Pt3Ni5Rh6 [Amm2] by DFT-r2SCAN -> net magnetization 0.68 μB/atom
Mn2PbCl6 [P-31m] by HISS -> net magnetization 1.11 μB/atom
NiPt4 [I4/m] by DFT-PBEsol -> net magnetization 0.21 μB/atom
Fe6MgGe4(0001) surface [R-3m], 13.0 Å thick by DFT-PBEsol -> net magnetization 0.89 μB/atom
ReZnF6(11-20) surface [R-3], 10.3 Å thick by DFT-PBEsol -> net magnetization 0.38 μB/atom
SrAgCrTe3 [P21/m], (010) surface, 8.4 Å film by BEEF-vdW -> net magnetization 0.50 μB/atom
MoZrTi2Te8 [P2/m], isolated sheet, 2 layers thick by HISS (remark: not the ground state) -> net magnetization 0.22 μB/atom
IrFe3 [Pmmn] by DFT (LDA) -> net magnetization 0.00 μB/atom
AlCuCoIr, (110)-oriented film, slab thickness of about 8 Å by SCAN+rVV10 -> net magnetization 0.44 μB/atom
Fe8Si(1 0 1) surface [I4/mmm], 9.3 Å thick by DFT-r2SCAN (remark: doubtful: this method may have relaxed the cell to another structure than the given one) -> net magnetization 2.40 μB/atom
GaFe3, (10-10)-oriented film, ~13 Å thick, outermost Fe replaced by Ni by BEEF-vdW -> net magnetization 1.49 μB/atom
NiCu3Pd4Mn [Fmm2] by DFT-PBEsol -> net magnetization 0.51 μB/atom
Fe5B2 [Cmmm], (100) surface, 5.8 Å film by AM05 -> net magnetization 1.63 μB/atom
lanthanum cobaltite(0 0 1) surface [Pnma], 8.1 Å thick by HISS -> net magnetization 0.40 μB/atom
FeRe4Si3 [I4/mcm] by DFT-r2SCAN -> net magnetization 0.26 μB/atom
Ga2Co3(1 1 0) surface [P4/mmm], 4.0 Å thick by DFT-r2SCAN -> net magnetization 1.00 μB/atom